First-principles data

When tin replacing aluminum (Sn_Al) in D03 Fe₃Al (25% Sn-doped) is calculated with LDA, the density of states N(E) averaged over approximately E_F ± 0.4 eV is 1.051 states/eV per atom, the spin polarization ratio near the Fermi energy is -14.16 %, the net spin magnetisation per cell is 21.86 μB and the maximum spin magnetic moment on a single atom is 2.406 μB.
When a (11-20) slab of VSe (P6₃/mmc) (5.5 Å slab) is calculated with PBEsol (remark: not the ground state), the density of states N(E) averaged over approximately E_F ± 0.4 eV is 0.695 states/eV per atom, the spin polarization ratio near the Fermi energy is 16.68 % and the maximum spin magnetic moment on a single atom is 1.535 μB.
When Nb₂CAs MAX phase (P6₃/mmc) is calculated with PBE, the density of states N(E) averaged over approximately E_F ± 0.4 eV is 0.345 states/eV per atom.
When In₄GaSb₅ (R3m) is calculated with r2SCAN (remark: doubtful), the density of states N(E) averaged over approximately E_F ± 0.4 eV is 0.029 states/eV per atom.
When aluminum replacing cadmium (Al_Cd) in Ti₂CdPb (Pmmm) (1 out of 8) is calculated with WC, the density of states N(E) averaged over approximately E_F ± 0.4 eV is 0.921 states/eV per atom.
We ran PBE on NbSi5C3Ge3 (P3m1) and found that its density of states N(E) averaged over approximately E_F ± 0.4 eV is 0.289 states/eV per atom.
When sulfur replacing carbon (S_C) in WC-type TaC (P-6m2) (1 out of 18) is calculated with PBE, the density of states N(E) averaged over approximately E_F ± 0.4 eV is 0.655 states/eV per atom.
We ran PBE+D3(BJ) on Bi substituting for Sn in TaSn2Se6 (P-3m1) (1 in 8) and found that its density of states N(E) averaged over approximately E_F ± 0.4 eV is 0.322 states/eV per atom.
We ran optB88-vdW on CoIr (P4/mmm) and found that its density of states N(E) averaged over approximately E_F ± 0.4 eV is 1.432 states/eV per atom, its spin polarization ratio near the Fermi energy is -6.89 %, its G_Hill is 154.9 GPa, its polycrystalline Young's modulus (Hill) is 391.7 GPa, its maximum spin magnetic moment on a single atom is 0.857 μB and its Poisson's ratio (Voigt–Reuss–Hill average) is 0.264.
We ran r2SCAN on hafnium replacing bismuth (Hf_Bi) in BiRuO₃ (R3c) (1 out of 6) (remark: doubtful) and found that its density of states N(E) averaged over approximately E_F ± 0.4 eV is 0.546 states/eV per atom.
When Pb substituting for Al in L12 YAl3 (Pm-3m) (1 in 24) is calculated with PBE, the density of states N(E) averaged over approximately E_F ± 0.4 eV is 0.348 states/eV per atom.
When shandite-type Co₃Pb₂S₂ (R-3m) is calculated with r2SCAN, the density of states N(E) averaged over approximately E_F ± 0.4 eV is 0.392 states/eV per atom, the spin polarization ratio near the Fermi energy is -50.19 % and the maximum spin magnetic moment on a single atom is 1.369 μB.
We ran AM05 on silicon replacing aluminum (Si_Al) in Ta₃W₃Al₂ (R32) (12.5% Si-doped) (remark: doubtful) and found that its density of states N(E) averaged over approximately E_F ± 0.4 eV is 0.659 states/eV per atom.
We ran r2SCAN on TiVZn6 (P4/mmm) and found that its density of states N(E) averaged over approximately E_F ± 0.4 eV is 0.598 states/eV per atom.
When vanadium replacing titanium in Heusler TiRu₂Al (1 out of 8) is calculated with vdW-DF-cx (remark: doubtful), the density of states N(E) averaged over approximately E_F ± 0.4 eV is 0.671 states/eV per atom.
We ran LDA on a neutral arsenic self-interstitial (Asᵢ) in As (Cmce) (24-atom supercell) and found that its density of states N(E) averaged over approximately E_F ± 0.4 eV is 0.263 states/eV per atom.
When MnFePdNi₅ (Amm2) is calculated with LAK, the density of states N(E) averaged over approximately E_F ± 0.4 eV is 0.417 states/eV per atom, the spin polarization ratio near the Fermi energy is -41.08 % and the maximum spin magnetic moment on a single atom is 3.777 μB.
We ran PBE on a neutral barium self-interstitial (Baᵢ) in BaSrNb₂O₆ (Fm-3m) (30-atom supercell) and found that its density of states N(E) averaged over approximately E_F ± 0.4 eV is 0.274 states/eV per atom.
When cobalt replacing copper (Co_Cu) in lautite (CuAsS) (1 out of 8) is calculated with PBE, the density of states N(E) averaged over approximately E_F ± 0.4 eV is 0.185 states/eV per atom, the spin polarization ratio near the Fermi energy is -33.90 %, the net spin magnetisation per cell is 1.867 μB and the maximum spin magnetic moment on a single atom is 1.480 μB.
When platinum replacing nickel (Pt_Ni) (14-fold site) in Mg₃Ni₂₀B₆ (Fm-3m) (1 out of 20) is calculated with PBEsol (remark: doubtful), the density of states N(E) averaged over approximately E_F ± 0.4 eV is 0.726 states/eV per atom.
When LaCoAl₄ (Pmma) is calculated with LDA, the density of states N(E) averaged over approximately E_F ± 0.4 eV is 0.302 states/eV per atom.
We ran LDA on V₂H (I4₁/amd) and found that its density of states N(E) averaged over approximately E_F ± 0.4 eV is 0.692 states/eV per atom.
We ran PBE on La₂Ni₃PdZn₃Ge₃ (P3m1) and found that its density of states N(E) averaged over approximately E_F ± 0.4 eV is 0.518 states/eV per atom.
When NiAs-type SnCu is calculated with r2SCAN, the density of states N(E) averaged over approximately E_F ± 0.4 eV is 0.280 states/eV per atom.